At the r2SCAN meta-GGA level, a slab cut parallel to the (112̄0) plane of RbCrVCl₆ (approx. thickness 9 Å, Br instead of the outermost Cl) shows a net magnetic moment μ of 0.67 μB/atom.
According to DFT (PBEsol), the (11-20) surface of Ni7Cu2 (P-31m) (6.4 Å film) has a net magnetic moment μ of 0.47 μB/atom.
According to HSE06 hybrid DFT, IrPt₃Ni₃(0001) (R3̄) (slab thickness = 8.6 Å) has a net magnetic moment μ of 0.84 μB/atom.
According to r2SCAN meta-GGA, Hf₆VZn₅ (Cmmm) has a net magnetic moment μ of 0.15 μB/atom.
According to DFT (PBEsol), the (010) surface of NbMoAl6 (C2/m) (5.8 Å film) has a net magnetic moment μ of 0.00 μB/atom.
At the DFT (PBEsol) level, a slab cut parallel to the (101̄0) plane of Ca₃MnGa₃Ge₂ (≈12-Å-thick layer with the outermost Ca substituted by Sr, indices in the ordered crystal's lattice basis) shows a net magnetic moment μ of 0.38 μB/atom.
At the PBEsol+SOC level, KNaPuCl₆ (Cm) shows a net magnetic moment μ of 0.41 μB/atom.
According to HSEsol, CaNiO₃ (I4/mcm) has a net magnetic moment μ of 0.00 μB/atom.
At the HSE06 hybrid DFT level, TiVO₄ (C2/m) shows a net magnetic moment μ of 0.17 μB/atom.
At the HSE06 hybrid DFT level, InMnVF₆(112̄0) (P312) (slab thickness = 8.2 Å) shows a net magnetic moment μ of 0.78 μB/atom.
At the r2SCAN+rVV10 level, Co₄NiCu₂(112̄0) (R3m) (slab thickness = 4.9 Å) shows a net magnetic moment μ of 1.22 μB/atom.
According to HSE06 hybrid DFT, the (101) surface of Fe4Al3 (I4/mmm) (8.7 Å film) has a net magnetic moment μ of 1.56 μB/atom.
At the r2SCAN meta-GGA level, MgFe3O4 (Pm-3m) shows a net magnetic moment μ of 1.50 μB/atom.
At the HSEsol level, Ba₂SrFeO₆ (I4/m) shows a net magnetic moment μ of 0.40 μB/atom.
According to DFT (PBEsol), CoNi4Ag3 (Cmmm) has a net magnetic moment μ of 0.47 μB/atom.
According to LDA (VWN)+U, MnPtSe₄ (P2/m) has a net magnetic moment μ of 0.54 μB/atom.